ordered InP$_{0.4}$As$_{0.2}$Sb$_{0.4}$ [Imm2]; PET-OMat-S (machine-learned potential) (remark: without LO-TO splitting); highest phonon wavenumber at q = 0 (without LO–TO splitting) 299 cm⁻¹
MgCu2SiS4 [Pmn21], Sb substituting for Si, 1 in 4; r2SCAN+D3(BJ)-ATM; energy of substitution 2.77 eV
Ta$_2$CSeTe [P3m1], nanosheet, 1 layer; r2SCAN+D3(BJ) (remark: doubtful); work function Φ 5.08 eV
Ta2Nb3VC3 [P3m1], Ti substituting for V, 1 in 4; GAM; DOS near E$_F$ (about ±0.4 eV) 0.458 states/eV per atom
ordered Sc$_{0.125}$In$_{0.875}$N [C2/m], Vac$_{N}^{×}$ defect (site 1 of 4), 32-atom cell, from the pure elements; HSE06 hybrid DFT (remark: doubtful: it includes the strain energy of another functional's geometry); E$_f$ 2.34 eV
ZnN6 [P1], C substituting for N (site 5 of 8), 1 in 24; PET-OMat-S (machine-learned potential); energy of substitution 2.03 eV
InGaSe3 [Cmc21]; HSE06+D3(BJ); calculated direct gap E$_g$,dir 1.945 eV; hole effective mass (harmonic mean over directions) 0.595 m₀
ordered InAl$_{0.5}$Ga$_{0.5}$Se$_3$ [P1]; MGGAC; m$_e$* 0.25 m₀